DFT results

* unsupported 8-cation-layer (011) slab cleaved from ferroelectric o-ZrO2 (Pca21), polar axis c, with 4 H2O taken up on each face per 38 Å² cell: r²SCAN on r²SCAN+rVV10 geometries (remark: not checked against measurements; includes the effect of the field from its faces' net charge) excess energy per surface area (mean of both faces, relative to the crystal and free H2O at 0 K) -0.339 J/m², energy relative to the bulk monoclinic (P21/c) phase and free H2O at 0 K -50.1 meV per cation